Calculated properties

K₃Ta₂S₁₁ in C2/c, (001) surface plane, S (out of KS₂) termination above KS (out of KS₂) and K, from the bulk band edges
functional: r2SCAN+rVV10
electron affinity (EA): 3.0 eV

Cd₄BeS₅ in I-4, antisite sulfur on the cadmium sublattice, at the defect's most favorable μ limit
functional: r2SCAN with HSE06 band edges
remark: further charges may be stable
formation energy (charge +3, Fermi level at VBM): 1.06 eV
formation energy (charge +2, Fermi level at VBM): 0.88 eV
formation energy (charge +1, Fermi level at VBM): 1.10 eV
formation energy (charge 0, Fermi level at VBM): 1.80 eV
formation energy (charge -1, Fermi level at VBM): 3.80 eV
formation energy (charge -2, Fermi level at VBM): 5.76 eV